First-principles data

HoIrSi3 [No. 107]
functional: r2SCAN + spin-orbit coupling
remark: The undoped crystal's own electrons and holes change the coefficient by 10 μV/K or more up to 10²¹ per cm³ at 300 K, up to 10²¹ at 600 K and up to 10²¹ at 900 K, and the second set's often at heavier doping and lower temperature too. Those values hang on the overlap, and on giving electrons and holes the same relaxation time. In the DFT code and without spin-orbit coupling, HSE06 gives these bands no gap
undoped conductivity σ along lattice vector a divided by scattering time τ at 300 K: 340 ×10¹⁸ per Ω m s
undoped conductivity σ along lattice vector a divided by scattering time τ at 600 K: 350 ×10¹⁸ per Ω m s
undoped conductivity σ along lattice vector a divided by scattering time τ at 900 K: 350 ×10¹⁸ per Ω m s
ratio of c-axis electrical conductivity to relaxation time at 300 K without doping: 340 ×10¹⁸ per Ω m s
ratio of c-axis electrical conductivity to relaxation time at 600 K without doping: 340 ×10¹⁸ per Ω m s
ratio of c-axis electrical conductivity to relaxation time at 900 K without doping: 340 ×10¹⁸ per Ω m s

IrBiP [No. 14]
functional: r2SCAN + spin-orbit coupling
remark: The undoped crystal's own electrons and holes change the coefficient by 10 μV/K or more up to 10¹⁸ per cm³ at 300 K, up to 10¹⁹ at 600 K and up to 10²⁰ at 900 K, and the second set's often at heavier doping and lower temperature too. Those values, of which some even have their sign reversed, hang on the gap, and on giving electrons and holes the same relaxation time. r2SCAN usually makes a gap too narrow. HSE06 gives these bands a gap of 0.44 eV
σ/τ (undoped, 300 K): 0.035 ×10¹⁸ per Ω m s
σ/τ (undoped, 600 K): 0.97 ×10¹⁸ per Ω m s
σ/τ (undoped, 900 K): 3.6 ×10¹⁸ per Ω m s

Ba2Ag2AsP [No. 187]
functional: r2SCAN + spin-orbit coupling
remark: The undoped crystal's own electrons and holes change the coefficient by 10 μV/K or more up to 10¹⁸ per cm³ at 600 K and up to 10¹⁹ at 900 K, and the second set's often at heavier doping and lower temperature too. Those values hang on the gap, and on giving electrons and holes the same relaxation time. r2SCAN usually makes a gap too narrow. HSE06 gives these bands a gap of 0.74 eV
σ/τ (undoped, 300 K): 0.00038 ×10¹⁸ per Ω m s
σ/τ (undoped, 600 K): 0.099 ×10¹⁸ per Ω m s
σ/τ (undoped, 900 K): 0.84 ×10¹⁸ per Ω m s

CuScTe2 [No. 12]
functional: HSE06 + spin-orbit coupling
intrinsic conductivity normalised by the scattering time τ along the axis of highest σ at 300 K: 0.00021 ×10¹⁸ per Ω m s
intrinsic conductivity normalised by the scattering time τ along the axis of highest σ at 600 K: 0.061 ×10¹⁸ per Ω m s
intrinsic conductivity normalised by the scattering time τ along the axis of highest σ at 900 K: 0.58 ×10¹⁸ per Ω m s
intrinsic conductivity per relaxation time σ/τ at 300 K along the second most conductive axis: 0.00019 ×10¹⁸ per Ω m s
intrinsic conductivity per relaxation time σ/τ at 600 K along the second most conductive axis: 0.056 ×10¹⁸ per Ω m s
intrinsic conductivity per relaxation time σ/τ at 900 K along the second most conductive axis: 0.50 ×10¹⁸ per Ω m s

Cu2SnTe3 [Imm2]
functional: r2SCAN + spin-orbit coupling
remark: The undoped crystal's own electrons and holes change the coefficient by 10 μV/K or more up to 10²⁰ per cm³ at 300 K, up to 10²⁰ at 600 K and up to 10²¹ at 900 K, and the second set's often at heavier doping and lower temperature too. Those values, of which some even have their sign reversed, hang on the overlap, and on giving electrons and holes the same relaxation time. r2SCAN can close a real gap. HSE06 gives these bands no gap
ratio of c-axis electrical conductivity to relaxation time at 300 K without doping: 16 ×10¹⁸ per Ω m s
ratio of c-axis electrical conductivity to relaxation time at 600 K without doping: 18 ×10¹⁸ per Ω m s
ratio of c-axis electrical conductivity to relaxation time at 900 K without doping: 22 ×10¹⁸ per Ω m s

Ca2Zn2P3 [No. 12]
functional: r2SCAN + spin-orbit coupling
remark: The undoped crystal's own electrons and holes change the coefficient by 10 μV/K or more up to 10¹⁸ per cm³ at 600 K and up to 10¹⁹ at 900 K, and the second set's often at heavier doping and lower temperature too. Those values hang on the gap, and on giving electrons and holes the same relaxation time. r2SCAN usually makes a gap too narrow. HSE06 gives these bands a gap of 0.98 eV
σ/τ (undoped, 300 K): 3.9e-05 ×10¹⁸ per Ω m s
σ/τ (undoped, 600 K): 0.030 ×10¹⁸ per Ω m s
σ/τ (undoped, 900 K): 0.32 ×10¹⁸ per Ω m s

VN [No. 109]
functional: r2SCAN + spin-orbit coupling
remark: The undoped crystal's own electrons and holes change the coefficient by 10 μV/K or more up to 10¹⁹ per cm³ at 300 K, up to 10²⁰ at 600 K and up to 10²⁰ at 900 K, and the second set's often at heavier doping and lower temperature too. Those values hang on the gap, and on giving electrons and holes the same relaxation time. r2SCAN usually makes a gap too narrow. HSE06 gives these bands a gap of 0.34 eV
undoped conductivity σ along lattice vector a divided by scattering time τ at 300 K: 1.1 ×10¹⁸ per Ω m s
undoped conductivity σ along lattice vector a divided by scattering time τ at 600 K: 6.2 ×10¹⁸ per Ω m s
undoped conductivity σ along lattice vector a divided by scattering time τ at 900 K: 14 ×10¹⁸ per Ω m s
ratio of c-axis electrical conductivity to relaxation time at 300 K without doping: 0.50 ×10¹⁸ per Ω m s
ratio of c-axis electrical conductivity to relaxation time at 600 K without doping: 3.1 ×10¹⁸ per Ω m s
ratio of c-axis electrical conductivity to relaxation time at 900 K without doping: 7.7 ×10¹⁸ per Ω m s

Th3N4 [No. 166]
functional: r2SCAN + spin-orbit coupling
undoped conductivity σ along lattice vector a divided by scattering time τ at 900 K: 0.00070 ×10¹⁸ per Ω m s
ratio of c-axis electrical conductivity to relaxation time at 900 K without doping: 0.00037 ×10¹⁸ per Ω m s